Calculated properties

| Crystal | System | Functional | Remark | Charge state with the lowest formation energy at every Fermi level in the Si0.75Ge0.25 gap [e] |
|---|---|---|---|---|
| O dangling bond (backed by one Si) with Cl in place of the O near the interface of SiO2 on Si0.75Ge0.25(001) strained to Si | 5.4 Å into the amorphous SiO2 from interface 1 | HISS | one site in one model; shallow levels aren't counted | 0.00 |